bare ZnO(10-10) in the wurtzite structure, ordered monolayer of the phosphonic acid C12H11O3P (R-PO(OH)2 → RPO3H* + H*, R = biphenyl-4-yl, H* on a surface anion) / optB88-vdW on rev-vdW-DF2 geometries (remark: this kind of calculation missed its lab check; at one density or more, protons moved, so the layer isn't quite the equation's product) / surface coverage that minimizes the energy per molecule (out of 2.39, 2.98 and 3.98): 2.98 molecules/nm²
bare Ru(0001), ordered monolayer of the alcohol C10H5F17O (R-OH → RO* + ½ H2, R = 1H,1H,2H,2H-perfluorodecyl) / rev-vdW-DF2 (remark: this kind of calculation missed its lab check) / surface coverage that minimizes the energy per molecule (out of 2.27, 2.65 and 3.17): 2.65 molecules/nm²